pyrochlore Mn₂Y₂O₇ / HSE06 hybrid DFT / E_f -2.67 eV atom⁻¹
InPd₅Mn₂ (space group Pbam, orthorhombic) / r2SCAN meta-GGA / calculated band gap 0.00 eV